Crystal  Space group  System  Theory  Remark  Result
Sc2Ni6Si  P-3m1  (0001) face, 21.2 Å thick film  SG4  -  theoretical E_gap 0.00 eV
GaSF  R3m  2D sheet, N = 2 layers  r2SCAN+D3(BJ)  doubtful  electron affinity 3.25 eV
HfFeIrGa  F-43m  Co on the Ir site (Co_Ir), 1 of 8 replaced  HSE06  -  theoretical largest gap near EF 0.909 eV; theoretical energy separation between the highest filled and lowest empty states 0.909 eV
K2MgGeS4  C2  (100) face, 7.1 Å thick film  rMS-RPBEl  -  ionization potential (IP) 4.62 eV